DFT results

When Ga3W(NO2)4(NO3)16(20-1) surface (P1) is calculated with r2SCAN+rVV10 (remark: perhaps lowered by a distortion), the E_surf is 0.21 J/m².

We ran r2SCAN on Rh2In5 (C2/m) and found that its density ρ is 9.09 g/cm³, its ΔE vs. competing phases is 57 meV/atom, its atomisation energy per atom is 3.61 eV/atom and its N(EF) is 0.28 per eV per atom.

We ran r2SCAN, without spin-orbit coupling, over all directions on Ag5SiO4 (Pnnm) and found that its electron band mass is 0.63 m₀.

When Li16Tl15Zn16NiS32 (P1) is calculated with r2SCANh (remark: with spin-orbit coupling), the ΔE vs. competing phases is 63 meV/atom.

We ran the study of doping limits (r2SCAN, against HSE06's band edges) on chalcopyrite-type BeSiP2 and found that its n-type doping limit below the CBM is -0.36 eV and its lowest Fermi level attainable by p-type doping, referenced to the VBM is 0.00 eV.

When LuFe10Si2 (C2/m) is calculated with r2SCAN, the density ρ is 7.95 g/cm³, the ΔE vs. competing phases is 26 meV/atom, the atomisation energy per atom is 4.83 eV/atom and the N(EF) is 0.68 per eV per atom.

When Sc4N3 (R-3m) is calculated with r2SCAN, the formation energy is -1.88 eV/atom.

We ran RPBE on the (0001) surface of NaCu4S4 (P-3m1) (remark: on the CuS side of (0001), next to Cu, Na and S) and found that its final-state energy EFS for O2 dissociation (adjacent fragments, RPBE) is -0.52 eV.